Simulation summary

formula, symmetry, functional, remark, log-log slope of magnetic moment versus volume, K [GPa]
ScMnFe4, F-43m, r2SCAN, -, 0.76, 111
Er2CoGe2, C2/m, r2SCAN, 4f moments left out, 6.83, 96.4